Computed values

Si–O bond-breaking reaction in aqueous H2PO4⁻ etching of SiGe oxide, modeled by the Si(OH)3-OGe(OH)3 cluster, 3 added explicit waters, c(etchant) = 1 mol/L, along the associative path; LC-ωPBE-D3(BJ)/SMD//B3LYP-D4 (remark: this method missed its lab check); Gibbs energy barrier at 25 °C (largest rise from the reactants or any minimum reached first) 60.1 kJ/mol; log10 of the Eyring rate per bond in s⁻¹ (25 °C, 1 mol/L of etchant) 2.3
InCl2(H2O)-SbH2 + Br2 reaction in water (In–Sb bond oxidation, cluster model of InSb), 3 extra explicit H2O, [etchant] = 1 M, one-step oxidation, not the lowest path found; LC-ωPBE-D3(BJ)/SMD//B3LYP-D4 (remark: this method missed its lab check; the metal has fewer neighbors than in many solids, so may react far more easily than its film; the metal may hold too few waters; ωB97M-V's barriers on metals are below measured ones); Gibbs energy barrier at 25 °C (largest rise from the reactants or any minimum reached first) 36.7 kJ/mol
oxidation of the Si-Si bond in the silicon cluster model Si(SiH3)(OH)2-SiH3 by H2O2 in aqueous solution, 1 further explicit water, etchant at 1 mol/L, an alternative to the lowest path found, one-step oxidation; ωB97M-V/SMD//B3LYP-D4 (remark: this method missed its lab check); Gibbs energy barrier at 25 °C (largest rise from the reactants or any minimum reached first) 120.8 kJ/mol
hydrolytic cleavage of the silicon–nitrogen bond of the SiCN model compound Si(CH2SiH3)(OH)2-NHSiH3 facilitated by aqueous NH3, 3 added explicit waters, c(etchant) = 1 mol/L, along the associative path; r²SCAN-D4/SMD//B3LYP-D4 (remark: this method missed its lab check; ωB97M-V's Si-N barriers are far below those from measured etch rates); Gibbs energy barrier at 25 °C (largest rise from the reactants or any minimum reached first) 60.1 kJ/mol; log10 of the Eyring rate per bond in s⁻¹ (25 °C, 1 mol/L of etchant) 2.3
the aqueous cleavage of the Sc-O bond of Sc(OH)2(H2O)-OSc(OH)2(H2O) (a cluster model of Sc2O3) by H3PO4, 3 further explicit waters, etchant at 1 mol/L, an alternative to the lowest path found, a path on which the metal first binds the new group; ωB97M-V/SMD//B3LYP-D4 (remark: this method missed its lab check; a structure keeps a stray imaginary mode; the metal has fewer neighbors than in many solids, so may react far more easily than its film; the metal may hold too few waters; ωB97M-V's barriers on metals are below measured ones; forms with a further bridge, which can be much lower, were left out); Gibbs energy barrier at 25 °C (largest rise from the reactants or any minimum reached first) 48.9 kJ/mol
H3PO4-mediated Ta–O bond scission in the Ta2O5 model cluster TaO(OH)2-OTaO(OH)2 in water, 1 extra explicit water, etchant concentration 1 mol dm⁻³, route on which the metal binds the new group first; ωB97M-V/SMD//B3LYP-D4 (remark: this method missed its lab check; the metal has fewer neighbors than in many solids, so may react far more easily than its film; the metal may hold too few waters; ωB97M-V's barriers on metals are below measured ones; forms with a further bridge, which can be much lower, were left out); Gibbs energy barrier at 25 °C (largest rise from the reactants or any minimum reached first) 64.4 kJ/mol; log10 of the Eyring rate per bond in s⁻¹ (25 °C, 1 mol/L of etchant) 1.5
Si–C bond cleavage by aqueous OH⁻ in the low-k organosilicate cluster model Si(OH)3-CH3, 1 additional explicit water molecule(s), etchant 1 mol/L, associative pathway; r²SCAN-D4/SMD//B3LYP-D4 (remark: this method missed its lab check; B3LYP-D4 and ωB97M-V disagree, so the saddle may be misplaced; with so few waters the barrier may be far off); Gibbs energy barrier at 25 °C (largest rise from the reactants or any minimum reached first) 112.6 kJ/mol; log10 of the Eyring rate per bond in s⁻¹ (25 °C, 1 mol/L of etchant) -6.9
HF-mediated In–P bond scission in the InP model cluster In(OH)2(H2O)-PH2 in water, 1 further explicit water, etchant at 1 mol/L, an alternative to the lowest path found, a path on which the metal first binds the new group; DLPNO-CCSD(T)/CBS//B3LYP-D4 plus ωB97M-V/SMD solvation (remark: this method missed its lab check; the metal has fewer neighbors than in many solids, so may react far more easily than its film; the metal may hold too few waters; ωB97M-V's barriers on metals are below measured ones); Gibbs energy barrier at 25 °C (largest rise from the reactants or any minimum reached first) 97.6 kJ/mol
Si–O bond cleavage in the low-k organosilicate cluster model Si(CH3)(OH)2–OSi(OH)3 by two HF molecules in aqueous solution, 1 M pre-complexed etchant, +3 explicit H2O, associative route; ωB97M-V/C-PCM//B3LYP-D4 (remark: this method missed its lab check); Gibbs energy barrier at 25 °C (largest rise from the reactants or any minimum reached first) 72.1 kJ/mol; log10 of the Eyring rate per bond in s⁻¹ (25 °C, 1 mol/L of preassociated etchant) 0.2
hydrolytic Si–N scission mediated by aqueous H3PO4 in a SiF3-NHSi(OH)3 cluster representing silicon nitride, associative alternative to the lowest reaction path identified, at 1 M etchant with 3 more explicit waters; ωB97M-V/SMD//B3LYP-D4 (remark: this method missed its lab check; ωB97M-V's Si-N barriers are far below those from measured etch rates); Gibbs energy barrier at 25 °C (largest rise from the reactants or any minimum reached first) 63.6 kJ/mol
the aqueous oxidation of the In-P bond of In(OH)2(H2O)-PH2 (a cluster model of InP) by H2O2 with H3O⁺, 3 further explicit waters, etchant at 1 mol/L, its parts already together, multistep oxidation; ωB97M-V/SMD//B3LYP-D4 (remark: this method missed its lab check; probably too high, as this functional overestimates saddles with a long O-O bond; the metal has fewer neighbors than in many solids, so may react far more easily than its film; the metal may hold too few waters; ωB97M-V's barriers on metals are below measured ones); Gibbs energy barrier at 25 °C (largest rise from the reactants or any minimum reached first) 109.8 kJ/mol; log10 of the Eyring rate per bond in s⁻¹ (25 °C, 1 mol/L of preassociated etchant) -6.4
HCl-mediated Sc–O bond scission in the Sc2O3 model cluster ScCl2(H2O)-OSc(OH)2(H2O) in water, 3 additional explicit water molecules, 1 M preassociated etchant, incoming ligand binds to the metal first; ωB97M-V/SMD//B3LYP-D4 (remark: this method missed its lab check; the metal has fewer neighbors than in many solids, so may react far more easily than its film; the metal may hold too few waters; ωB97M-V's barriers on metals are below measured ones; forms with a further bridge, which can be much lower, were left out); Gibbs energy barrier at 25 °C (largest rise from the reactants or any minimum reached first) 62.1 kJ/mol; log10 of the Eyring rate per bond in s⁻¹ (25 °C, 1 mol/L of preassociated etchant) 1.9
the aqueous cleavage of the Ga-N bond of GaF2(H2O)-NHGa(OH)2(H2O) (a cluster model of GaN) by water, 3 further explicit waters, in pure water, hydrolysis; r²SCAN-D4/SMD//B3LYP-D4 (remark: this method missed its lab check; the metal has fewer neighbors than in many solids, so may react far more easily than its film; the metal may hold too few waters; ωB97M-V's barriers on metals are below measured ones; forms with a further bridge, which can be much lower, were left out); Gibbs energy barrier at 25 °C (largest rise from the reactants or any minimum reached first) 58.9 kJ/mol; log10 of the Eyring rate per bond in s⁻¹ (25 °C, in pure water) 2.5
aqueous cleavage of the Si-Ge bond of SiH-Ge at a corner of a ten-atom cage cut from silicon and capped with H, as on a (111) face, with Si elsewhere (a cluster model of SiGe) by F⁻, 3 added explicit waters, c(etchant) = 1 mol/L, along the associative path; ωB97M-V/SMD//B3LYP-D4 (remark: this method missed its lab check; ωB97M-V's barriers for Ge and SiGe are far above those from measured etch rates); Gibbs energy barrier at 25 °C (largest rise from the reactants or any minimum reached first) 91.8 kJ/mol; log10 of the Eyring rate per bond in s⁻¹ (25 °C, 1 mol/L of etchant) -3.3; log10 of the second-order Eyring rate constant per bond in L mol⁻¹ s⁻¹ (25 °C, dilute limit) -3.3
aqueous cleavage of the Si-O bond of Si(OH)3-OB(OH)3⁻ (a cluster model of borosilicate glass) by H3PO4 with H3O⁺, 3 extra explicit water molecules, etchant 1 M with components pre-complexed, second non-lowest alternative, associative route; ωB97M-V/SMD//B3LYP-D4 (remark: this method missed its lab check); Gibbs energy barrier at 25 °C (largest rise from the reactants or any minimum reached first) 57.4 kJ/mol
Ti–O bond breaking mediated by two HF in the TiO2 model compound Ti(OH)3-OTi(OH)3 in water, 3 additional explicit water molecules, 1 M preassociated etchant, incoming ligand binds to the metal first; r²SCAN-D4/SMD//B3LYP-D4 (remark: this method missed its lab check; the metal has fewer neighbors than in many solids, so may react far more easily than its film; the metal may hold too few waters; ωB97M-V's barriers on metals are below measured ones; forms with a further bridge, which can be much lower, were left out); Gibbs energy barrier at 25 °C (largest rise from the reactants or any minimum reached first) 54.1 kJ/mol; log10 of the Eyring rate per bond in s⁻¹ (25 °C, 1 mol/L of preassociated etchant) 3.3